Compound & Space group & System & Method & Remark & Result \\
\hline
Mo$_{3}$Si & Pm$\bar{3}$n & freestanding [100]-oriented nanowire, 0.48 nm in diameter,, 6 atoms per unit cell, composition Mo$_{4}$Si$_{2}$ & PBEsol on rescaled r2SCAN geometries & - & broadened density of states at the Fermi level (E$_{F}$ in the band gap) 0.0186 states/(eV atom) \\
ZnInGaO$_{4}$ & R3m & chromium-on-zinc substitution, using elemental reference phases for the atomic chemical potentials & rev-vdW-DF2 with HSE06 band edges & not checked against measurements & E$_{form}$ (E$_{F}$ at midgap) -2.38 eV; favoured charge state with the Fermi energy at the middle of the band gap 2 e \\
gas-phase dissociative ionization e⁻ + GeCl2(NMe3) → GeCl2 + NMe3⁺ + 2 e⁻ & - & - & ωB97M-V//ωB97X-D3(BJ) & not checked against measurements & thermodynamic threshold (T = 0 K) 8.87 eV \\
Si$_{0.5}$Ge$_{0.5}$(100)-(2×1), with one Cl on each dimer atom & - & etch step (*Ge)(*Si)SiCl2 + HCl(g) → (*Ge)SiCl3 + *SiH (HCl breaking the Si-Si back bond; once the site has reacted with 1 Cl2), surface unit cell of 1.22 nm² & r2SCAN+rVV10 & this method missed its lab check on barriers; includes the strain of a crowded layer; one random arrangement of the alloy & energy barrier from the adsorbed state 1.62 eV; energy of the TS referenced to the separated reactants 1.45 eV; activation energy of the reverse reaction 2.58 eV; effective activation energy E$_{a}$,eff (largest uphill climb from any state to a later one) 1.62 eV \\
amorphous Al$_{2}$O$_{3}$ with 7.2 OH groups/nm² & - & - & PBEsol ΔSCF on r2SCAN+rVV10 geometries & one small patch, and a learned potential made the glass; the surface is metastable, as it has a lower form & oxygen 1s ionisation energy (interior line, approx. 5 Å below the surface, relative to vacuum, calibrated against a single measured line) 536.04 eV \\
amorphous SiO$_{2}$ with 4.1 OH/nm² & - & reaction O-H* + MoF6 → O-MoF5* + HF at a full inhibitor layer of (dimethylamino)trimethylsilane (bound by SiMe3(NMe2) + H* → SiC3H9* + C2H7N; 2.8 per nm²), 1.45 nm² periodic slab, gas held at 10 Pa & transition-state theory on rev-vdW-DF2//r2SCAN+rVV10 & not checked against measurements; one patch of a glass that a learned potential made; the slab has a lower form; with estimated vibrations & log10(net TOF / s⁻¹) at 250 °C, without competing reactions -16.6; log10(net TOF / s⁻¹) at 400 °C, without competing reactions -12.8; log10(net TOF / s⁻¹) at 550 °C, without competing reactions -10.2 \\
glassy HfOF$_{2}$ & - & reaction Hf* + F* + CH4(g) → Hf(CH3)* + HF(g) at a top Hf atom (originally bonded to 6 F), surface unit cell of 1.39 nm² & RPBE//r2SCAN+rVV10 & not checked against measurements; one site of one small amorphous model & reaction energy for uptake of the ligand 2.39 eV \\
Cu(111) (clean surface) & - & reaction Ru(EtCp)2 → C14H17Ru* + H* (by C-H scission; Ru(EtCp)2 = bis(ethylcyclopentadienyl)ruthenium) at a full inhibitor layer of 3-hexyne (bound by hexyne → C6H9* + ½ H2; 2.7 per nm²), less one molecule per cell,, 1.48 nm² periodic slab, gas held at 10 Pa & transition-state theory on optB88-vdW//r2SCAN+rVV10 & not checked against measurements; assumes that the H is carried off; the inhibitors move aside, over an unknown barrier; with estimated vibrations & log10(net TOF / s⁻¹) at 150 °C, without competing reactions -7.0; log10(net TOF / s⁻¹) at 250 °C, without competing reactions -5.8; log10(net TOF / s⁻¹) at 350 °C, without competing reactions -4.9 \\